First-principles data

Al3C3Hf4Ti2 [C2/c], neutral V_Al defect (site 2 of 2), calculated in a cell of 24 atoms; DFT (LDA); density of states within about 0.4 eV of the Fermi level: 0.492 states/eV per atom
Ga3PdSc4 [Pmm2], Ta_Sc defect (next to 7 Ga), sublattice concentration 1/16; DFT-PBEsol; density of states within about 0.4 eV of the Fermi level: 0.780 states/eV per atom
InNZr2 MAX phase, Pb_In defect, sublattice concentration 1/8; HSEsol; density of states within about 0.4 eV of the Fermi level: 0.319 states/eV per atom
Ag3Au13 [Amm2], neutral Ag_Au defect (site 7 of 7), calculated in a cell of 32 atoms; hybrid DFT (HSE06); density of states within about 0.4 eV of the Fermi level: 0.233 states/eV per atom
MgSSc3 [Pm-3m]; BLYP; density of states within about 0.4 eV of the Fermi level: 0.965 states/eV per atom
B2CS3Zr6 [P-1], neutral V_S defect (site 1 of 2), calculated in a cell of 36 atoms; r2SCAN+SOC; density of states within about 0.4 eV of the Fermi level: 0.312 states/eV per atom
Ir10La6Pd2Sb9Sc3 [P2], distant dopant pair; optB88-vdW; density of states within about 0.4 eV of the Fermi level: 0.645 states/eV per atom
La2NiRh3 [R-3m], Au_Rh defect, sublattice concentration 1/12; hybrid DFT (HSE06); density of states within about 0.4 eV of the Fermi level: 0.499 states/eV per atom
Pt2CuAl3 [P-4m2]; r2SCAN+rVV10; density of states within about 0.4 eV of the Fermi level: 0.369 states/eV per atom
B2Ta3 [P4/mbm], F_B defect, sublattice concentration 1/12; HSEsol; density of states within about 0.4 eV of the Fermi level: 0.229 states/eV per atom
Ni2P2U [I4/mmm], Pd_Ni defect, sublattice concentration 1/10; AM05; density of states within about 0.4 eV of the Fermi level: 1.358 states/eV per atom; spin polarisation near the Fermi level: 38.99 %; net spin moment of the cell: 7.48 μB; largest spin moment on one atom: 1.402 μB
B2CaInO6 [R-3]; DFT (r2SCAN); density of states within about 0.4 eV of the Fermi level: 0.443 states/eV per atom